Compound & Theory & Energy above the binaries [meV per atom] \\
\hline
1 µm of Ga3InAs4, doped to 3e16 cm⁻³ & GGA-PBEsol & 17.3 \\
10 µm thick 2H-BP layer with a doping concentration of 2 × 10¹⁵ cm⁻³ & GGA-PBEsol & 7.2 \\